DFT results

- ordered In0.125Ga0.875As (#216), iron atom occupying a gallium lattice site (FeGa), Wyckoff site 24g, x = 0.0, y = 0.25, z = 0.25: HSE06 hybrid DFT acceptor level (0/-) above Ev 0.37 eV, acceptor level (0/-) below Ec 0.68 eV
- Ba2 Ga1 Nb1 O6 (#225), oxygen monovacancy (VO): DD-RSH-CAM double acceptor level (-/2-) above Ev 4.99 eV, double acceptor level (-/2-) below Ec 0.84 eV
- ordered Mg0.5Hg0.5S (#156), magnesium monovacancy (VMg): HSE06 hybrid DFT (remark: further charges may be stable) transition level (2+/2-) above Ev 0.88 eV, transition level (2+/2-) below Ec 0.85 eV
- cubic BaSnO3 (Pm-3m), interstitial Sn: HSE06 hybrid DFT (remark: further charges may be stable) donor level (+/0) above Ev 2.51 eV, donor level (+/0) below Ec 0.00 eV
- Ba8 In8 O19 (#8), oxygen monovacancy (VO), crystallographic site 4b, atomic coordinates (0.22, 0.11, 0.26): DD-RSH-CAM (remark: further charges may be stable) double donor level (2+/+) above Ev 0.89 eV, double donor level (2+/+) below Ec 2.52 eV, donor level (+/0) above Ev 1.49 eV, donor level (+/0) below Ec 1.93 eV, transition level (0/2-) above Ev 3.08 eV, transition level (0/2-) below Ec 0.33 eV
- Nb2 O15 P4 (#4), fluorine atom occupying an oxygen lattice site (FO), crystallographic site 2a located at 0.16, 0.21, 0.32: HSE06 hybrid DFT (remark: further charges may be stable) donor level (+/0) above Ev 3.65 eV, donor level (+/0) below Ec 1.69 eV
- Pb2(BO3)Br (P321), O vacancy: HSE06 hybrid DFT (remark: further charges may be stable) transition level (2+/0) above Ev 2.34 eV, transition level (2+/0) below Ec 1.94 eV
- orthorhombic Sb2O3 (#56), tellurium atom occupying an antimony lattice site (TeSb): HSE06 hybrid DFT transition level (+/3-) above Ev 2.16 eV, transition level (+/3-) below Ec 1.03 eV